Calculated properties

With RPA@PBEsol//r2SCAN+rVV10, we obtain for MoOCl4-adsorbed α-quartz SiO2 (0001) surface, 9.7 geminal silanol groups/nm² (non-dissociative adsorption, θ = 0.70 nm⁻²) (remark: not checked against measurements) an adsorption energy (negative if bound) of -0.61 eV. With r2SCAN, we obtain for the B_Si-H_i associate in HfSiO4 (I41/amd) (charge 0, C1 symmetry, atom: the defect's H, with 1 O and 1 Hf as neighbours) a single-atom (Einstein) wavenumber (stiffest axis, with all other atoms held) of 3540 cm-1, a single-atom (Einstein) wavenumber (middle axis, with all other atoms held) of 975 cm-1 and a single-atom (Einstein) wavenumber (softest axis, with all other atoms held) of 587 cm-1. Calculations on Ga(NO3)2(H2O)4⁺ (aq) (octahedral, singlet, ligand bound by 2 O; ligand, in any protonation state: nitrate) with B3LYP-D4/C-PCM with no outer waters yield a shortest bond length from Ga to the ligand's O of 2.000 Å, a longest bond length from Ga to the ligand's O of 2.005 Å, a shortest bond length from Ga to water of 1.984 Å and a longest bond length from Ga to water of 2.014 Å. With ωB97M-V//ωB97X-D3(BJ), we obtain for the gas-phase dissociation ZrF4(NH3)⁻ → ZrF4⁻ + NH3 (remark: not checked against measurements; the ion is at best metastable; a dipole-bound anion wouldn't show in this basis) a dissociation energy at 0 K of 0.32 eV. With r2SCAN + defect scattering theory, we obtain for a Cr_Al center in Al (Fm-3m) (remark: it's magnetic in only some functionals) a residual resistivity in the dilute limit of 4.11 μΩ cm per at.%. Calculations on MoOCl4 adsorbed on a full inhibitor layer of bis(dimethylamino)dimethylsilane (bound by SiMe2(NMe2)2 + H* → SiC4H12N* + C2H7N; 1.8 per nm²) on amorphous Al2O3 with 7.2 OH per nm² (1.11 nm² cell) with r2SCAN+rVV10 (remark: one patch of a glass that a learned potential made; the slab has a lower form) yield a shortest distance from the molecule's O to the surface's H of 2.26 Å, a height of the precursor's Mo above the undisturbed layer's top heavy atom of 1.1 Å and a net Bader charge of the adsorbed molecule of -0.40 e. With HSE06, we obtain for a Sb_B center in c-BP (remark: this charge state isn't settled) a distance from the Sb atom to its nearest neighbour, P (charge 0) of 2.35 Å and a displacement of the Sb atom from the lattice site (charge 0) of 0.25 Å. With r2SCAN+rVV10, we obtain for Se-site Au in free-standing InSe single layer (remark: not checked against measurements) a formation energy when neutral (from fcc Au and solid Se) of 3.02 eV.